DFT results

[r2SCAN meta-GGA] monoclinic ordered Rb0.5K1.5AuP [Pm, No. 6], neutral Au on the K site (AuK) (site 3 of 3), simulation box of 32 atoms: computed largest spacing between adjacent energy levels near the Fermi level = 0.530 eV, computed HOMO-LUMO gap = 0.530 eV
[HSE06 hybrid DFT] InGa2Al2Sb5 [Cm], Si substituting for Ga (site 1 of 2), 1 in 6: computed largest spacing between adjacent energy levels near the Fermi level = 0.890 eV, computed HOMO-LUMO gap = 0.000 eV